| Compound | System | Functional | Remark | Result |
|---|---|---|---|---|
| bare TiN(100) | etch step HBr(g) → Br (on 1 Ti) + H (on 1 N) (HBr splitting its H-Br bond, starting over Ti and N), 1.16 nm² cell | rev-vdW-DF2//r2SCAN+rVV10 | not checked against measurements; its electronic state is in doubt | reaction energy (from the separated reactants to the product) -1.32 eV |
| a Si dangling bond (backed by three Si) with added H near the interface of SiO2 on Si(001) | 0.8 Å into the Si from interface 2 | HISS | one site in one model; shallow levels aren't counted; a lower structure may be missing | stable charge across the gap of Si 0.00 e |
| amorphous SiCN:H dielectric whose H atomic fraction is 39% (represented by Si36N22C28H54) | one Xe atom, at one cell's bottleneck, in a ring of 12 Si, 5 C and 7 N atoms, centred 1.47 Å from the nearest atom of the undisturbed glass, closest contact Xe to H 2.54 Å | PBE0-D3(BJ) on r2SCAN+rVV10 geometries | not checked against measurements; the glass is a bond-switching model | barrier to permeation (highest point of the easiest path through the glass, relative to the free gas) 2.86 eV; barrier to diffusion (highest point of the easiest path through the glass, relative to the lowest site) 3.32 eV |
| Si(001)–Si4O5N2 interface | O atom (bonded to 2 Si at 1.59 to 1.63 Å with an angle of 154°; 2.6 Å from the defect's centre; 0.4 Å into the amorphous Si4O5N2 from the interface) at interstitial H (charge +1; 1.0 Å into the Si from the interface) in a stack | r2SCAN ΔSCF on HSE06 geometries | atoms' shifts narrowly missed their lab check; one small model of the interface | core-level O 1s binding-energy shift (relative to the mean line inside the amorphous Si4O5N2 without the defect) 0.14 eV |
| clean copper (111) surface | reaction HfCp(NMe2)3 → Hf(C5H5)(NMe2)2* + NMe2* (HfCp(NMe2)3 = (cyclopentadienyl)tris(dimethylamido)hafnium) at a full inhibitor layer of butylamine (bound by BuNH2 → C4H10N* + ½ H2; 6.1 per nm²), less one molecule per cell,, 1.48 nm² cell, gas at 10 Pa | transition-state theory on r2SCAN+rVV10 | not checked against measurements; a surface atom is drawn up, over an unknown barrier; from a constrained structure, not a true saddle; its electronic state is in doubt; the final products' energy is unknown; with estimated vibrations | log10 of the net rate per site in s⁻¹, ignoring competing reactions (150 °C) -56.6; log10 of the net rate per site in s⁻¹, ignoring competing reactions (250 °C) -46.8; log10 of the net rate per site in s⁻¹, ignoring competing reactions (350 °C) -40.2 |
| a-SiO2 (4.1 OH/nm²) | O atom (in a molecule with no bond to the surface; bonded to C; accepting 2 H bonds from O) of intact adsorbed tBuCOOH, coverage 0.69 per nm² | r2SCAN on r2SCAN+rVV10 geometries | one small patch, and a learned potential made the glass; the surface is metastable, as it has a lower form | Bader charge of O (ground state) -1.25 e; Bader charge of O (with the core hole, counting its charge) -0.71 e; adsorbate's gain of Bader electrons with the core hole (which overstates the charge transfer) 0.11 |
| GaS (monolayer, free-standing), defect: V_Ga | - | r2SCAN+rVV10 | not checked against measurements | formation energy when neutral (from solid Ga) 3.46 eV; formation energy when neutral (Ga-rich) 3.46 eV; formation energy when neutral (S-rich) 2.00 eV |
| gaseous Te(vinyl)2 | name: divinyltellurium | binary-encounter-Bethe (BEB) theory on Hartree-Fock orbitals with an ωB97M-V threshold | not checked against measurements | total electron-impact ionization cross section at 8 eV 0.0849 Å²; total electron-impact ionization cross section at 10 eV 0.811 Å²; total electron-impact ionization cross section at 12 eV 1.83 Å²; total electron-impact ionization cross section at 15 eV 3.90 Å²; total electron-impact ionization cross section at 20 eV 7.03 Å²; total electron-impact ionization cross section at 30 eV 11.4 Å² |
| uncharged aqueous species [Co(CO3)(H2O)4] | distorted octahedral, quartet, ligand bound by 2 O; ligand, in any protonation state: carbonate | B3LYP-D4/C-PCM with no outer waters | - | O-H bond length of the most positive H 0.971 Å; zero-point energy 297.4 kJ/mol; coordination number of Co 6 |
| amorphous Si3N4 with 4.3 NH2 and 4.3 NH per nm² | reaction N-H* + Ti(NMe2)4 → N-Ti(NMe2)3* + HNMe2 (Ti(NMe2)4 = tetrakis(dimethylamido)titanium) at a full inhibitor layer of acetic acid (bound by AcOH + NH2* → C2H3O2* + NH3; 4.3 per nm²), less one molecule per cell,, 1.16 nm² cell, gas at 10 Pa | transition-state theory on rev-vdW-DF2//r2SCAN+rVV10 | not checked against measurements; from a constrained structure, not a true saddle; its edge-sharing tetrahedra may be unusually reactive; one patch of a glass that a learned potential made; the slab has a lower form; with estimated vibrations | log10 of the net rate per site in s⁻¹, ignoring competing reactions (150 °C) -7.2; log10 of the net rate per site in s⁻¹, ignoring competing reactions (250 °C) -6.6; log10 of the net rate per site in s⁻¹, ignoring competing reactions (350 °C) -6.2 |
| 5-fold site on the ScF3(100) surface | reaction Sc(CO)2* + 3 F* → Sc vacancy + ScF3(CO)2(g) at a top Sc atom (originally bonded to 5 F), 1.62 nm² cell | RPBE//r2SCAN+rVV10 | not checked against measurements; a state may be metastable; the vacancy's form may be peculiar to r2SCAN+rVV10 | desorption energy of the etch product 2.76 eV |
| freestanding (-111)-oriented monoclinic Hf0.5Zr0.5O2 (P21/c) thin film with a thickness of 5 cation layers | Hf and Zr in alternate planes, at +1.5% biaxial strain, bare | r2SCAN+rVV10 | not checked against measurements | mean cation Bader charge in cation layer 1 (counted from the surface, mean of both faces) 2.64 e; mean cation Bader charge in cation layer 2 (counted from the surface, mean of both faces) 2.67 e; mean cation Bader charge in cation layer 3 (counted from the surface, mean of both faces) 2.67 e |
| CH3F* on the N-terminated ε-TaN(10-11) surface | - | rev-vdW-DF2 | this method missed its lab check on binding energies | harmonic free energy of adsorption at 10 Pa (200 °C) 0.29 eV; harmonic free energy of adsorption at 10 Pa (300 °C) 0.51 eV; harmonic free energy of adsorption at 10 Pa (400 °C) 0.73 eV |
| an O vacancy with added N near the interface of amorphous SiO2 on amorphous InGaZnO4 | 1.3 Å into the amorphous InGaZnO4 from interface 1 | HSE06 | one site in one model; a lower structure may be missing; the passivant doesn't stay bonded at the defect; includes a wider rearrangement of the stack; an unsure charge correction; not checked against measurements | passivation reaction energy (negative if exothermic) exchanging atoms with N2 molecules (Fermi level at mid-gap of amorphous InGaZnO4) 2.56 eV; passivation reaction energy (negative if exothermic) from NH3, releasing 3/2 H2 (Fermi level at mid-gap of amorphous InGaZnO4) 3.67 eV |
| gas-phase dissociative electron attachment e⁻ + V(NMe2)3 → V(NMe2)2⁻ + NMe2 | - | r2SCAN-D4//ωB97X-D3(BJ) | not checked against measurements; a ground state's spin is unsure | thermochemical threshold energy at 0 K 2.72 eV |
| adsorbate-free Ru(0001) | surface Ru atom (bonded to 9 Ru, and to N of the adsorbate; 0.1 Å above the adsorbate-free surface's top heavy atom; one of 3 alike) beside the adsorbed product of the step Ti(NMe2)3* → Ti(NMe2)2* + NMe2* (earlier: Ti(NMe2)4 dissociates at its bond to NMe2), coverage 0.99 per nm² | r2SCAN ΔSCF on r2SCAN+rVV10 geometries | its lab check passed, but had no case like this; the product may have lower forms | core-level Ru 3d5/2 binding energy (from the Fermi level, calibrated to one measured line) 279.84 eV; core-level Ru 3d5/2 binding-energy shift (relative to the substrate's own line) -0.16 eV; initial-state part of the Ru 3d5/2 shift (relative to the substrate's own line) -0.13 eV; final-state (screening) part of the Ru 3d5/2 shift (relative to the substrate's own line) -0.03 eV |